{"formula": "MgB2C2", "sg": "Pnnm", "case": "(001) surface, 6.9 Å film", "xc": "PET-MAD-S 1.6 (machine-learned potential)", "γ_surf [J/m2]": 2.77}
{"formula": "Y4Ru2Ag(0001)", "sg": "R-3m, rhombohedral", "case": "t_film = 7.7 Å", "xc": "vdW-DF3-opt2", "remark": "doubtful: it includes the strain energy of another functional's geometry", "γ_surf [J/m2]": 1.14}
{"formula": "Ru6Pt(10-11)", "sg": "R-3m, rhombohedral", "case": "t_film = 9.3 Å", "xc": "DFT-r2SCAN", "γ_surf [J/m2]": 2.90}
{"formula": "PuSbTe(100)", "sg": "P4/nmm, tetragonal", "case": "t_film = 10.7 Å", "xc": "DFT-r2SCAN", "remark": "doubtful: it includes the strain energy of another functional's geometry", "γ_surf [J/m2]": 0.82}
{"formula": "SrAg2GaGe(100)", "sg": "I4mm, tetragonal", "case": "t_film = 4.5 Å", "xc": "DFT-PBEsol", "γ_surf [J/m2]": 0.93}
{"formula": "Ta5Mn4Fe(110)", "sg": "P4/mmm, tetragonal", "case": "t_film = 4.3 Å", "xc": "HISS", "remark": "doubtful: it includes the strain energy of another functional's geometry", "γ_surf [J/m2]": 2.51}
{"formula": "In3Se2S2(110)", "sg": "C2/m, monoclinic", "case": "t_film = 14.8 Å", "xc": "DFT-r2SCAN", "γ_surf [J/m2]": 0.36}
{"formula": "Ru3Co2Ni", "sg": "P3m1", "case": "(11-20) surface, 7.9 Å film", "xc": "MACE-MPA-0 (machine-learned potential)", "γ_surf [J/m2]": 2.58}
{"formula": "Sc5SeS5(010)", "sg": "P-1, triclinic", "case": "t_film = 16.4 Å", "xc": "DFT-r2SCAN", "γ_surf [J/m2]": 1.53}
{"formula": "TiSiC2(100)", "sg": "P-4m2, tetragonal", "case": "t_film = 11.1 Å", "xc": "DFT-r2SCAN", "γ_surf [J/m2]": 2.12}
{"formula": "Hf2TiN(010)", "sg": "Immm, orthorhombic", "case": "t_film = 8.1 Å", "xc": "r2SCAN+SOC", "γ_surf [J/m2]": 2.02}
{"formula": "HfTiNb2Ge2(100)", "sg": "I4mm, tetragonal", "case": "t_film = 5.7 Å", "xc": "PET-OMat-S (machine-learned potential)", "γ_surf [J/m2]": 2.02}
{"formula": "CdSnWO6", "sg": "P42nm", "case": "(100) surface, 7.3 Å film", "xc": "PET-OMAD-S (machine-learned potential)", "γ_surf [J/m2]": 0.90}
{"formula": "Fe4Pt2Pd3(100)", "sg": "C2/m, monoclinic", "case": "t_film = 12.0 Å", "xc": "DFT-PBEsol", "γ_surf [J/m2]": 2.35}
{"formula": "BaBi2O6", "sg": "P-31m", "case": "(11-20) surface, 11.2 Å film", "xc": "DFT-HSE06", "γ_surf [J/m2]": 0.86}
{"formula": "CoMnS3(100)", "sg": "P2_1/m, monoclinic", "case": "t_film = 11.3 Å", "xc": "DFT-PBEsol", "γ_surf [J/m2]": 0.81}
{"formula": "Au2Ag8In(100)", "sg": "C2/m, monoclinic", "case": "t_film = 14.2 Å", "xc": "DFT-r2SCAN", "γ_surf [J/m2]": 1.11}
{"formula": "tetragonal KBH4(100)", "case": "t_film = 11.6 Å", "xc": "SG4", "γ_surf [J/m2]": 0.19}
{"formula": "NiTi", "sg": "Pnma", "case": "(010) surface, 4.1 Å film", "xc": "mBEEF", "remark": "doubtful: it includes the strain energy of another functional's geometry", "γ_surf [J/m2]": 2.16}
{"formula": "Sc3Ag2Ga4", "sg": "C2/m", "case": "(110) surface, 11.8 Å film", "xc": "DFT-PBEsol", "γ_surf [J/m2]": 1.36}
{"formula": "Y5InAl4(110)", "sg": "P4/mmm, tetragonal", "case": "t_film = 10.1 Å", "xc": "DFT-r2SCAN", "γ_surf [J/m2]": 1.08}
{"formula": "Ti5Rh4Pt(101)", "sg": "P4/mmm, tetragonal", "case": "t_film = 11.4 Å", "xc": "OFR2", "remark": "doubtful: it includes the strain energy of another functional's geometry", "γ_surf [J/m2]": 2.25}
{"formula": "alpha-cristobalite BeF2(001)", "case": "t_film = 6.6 Å", "xc": "DFT-PBEsol", "γ_surf [J/m2]": 0.74}
{"formula": "Cd4HgSe5(11-20)", "sg": "R3m, rhombohedral", "case": "t_film = 8.6 Å", "xc": "DFT-PBEsol", "γ_surf [J/m2]": 0.30}
{"formula": "Co4Pd(11-20)", "sg": "R-3m, rhombohedral", "case": "t_film = 6.3 Å", "xc": "DFT-HSE06", "remark": "doubtful: it includes the strain energy of another functional's geometry", "γ_surf [J/m2]": 1.56}
{"formula": "La4Pd2Ag5(100)", "sg": "P2/m, monoclinic", "case": "t_film = 22.1 Å", "xc": "DFT-HSE06", "remark": "doubtful: it includes the strain energy of another functional's geometry", "γ_surf [J/m2]": 0.84}
{"formula": "Hf4C2SbAs(11-20)", "sg": "P-6m2, hexagonal", "case": "t_film = 6.7 Å", "xc": "PET-MAD-S 1.6 (machine-learned potential)", "γ_surf [J/m2]": 2.24}
{"formula": "Hf2ZrTiN2(010)", "sg": "Amm2, orthorhombic", "case": "t_film = 11.2 Å", "xc": "DFT (LDA)", "remark": "doubtful: it includes the strain energy of another functional's geometry", "γ_surf [J/m2]": 2.72}
{"formula": "Ge5SSe3Te(11-20)", "sg": "R3m, rhombohedral", "case": "t_film = 5.9 Å", "xc": "DFT-HSE06", "γ_surf [J/m2]": 0.29}
{"formula": "ZrCd(110)", "sg": "P4/nmm, tetragonal", "case": "t_film = 4.3 Å", "xc": "r2SCAN+rVV10", "γ_surf [J/m2]": 1.50}
{"formula": "LiVSi2O6 clinopyroxene(001)", "sg": "C2/c, monoclinic", "case": "t_film = 9.9 Å", "xc": "DFT-HSE06", "remark": "doubtful: it includes the strain energy of another functional's geometry", "γ_surf [J/m2]": 1.30}
{"formula": "Ni2ZrGe2(100)", "sg": "P4/nmm, tetragonal", "case": "t_film = 5.7 Å", "xc": "DFT-PBEsol", "γ_surf [J/m2]": 1.75}